compound & space group & method & lowest optical phonon at the zone centre (negative if imaginary) [cm⁻¹] \\
\hline
WRh$_2$Al & P4/mmm, #123 & PBEsol & 143.6 \\
ZrCd2Sb & I-4m2 & PBEsol & 77.14 \\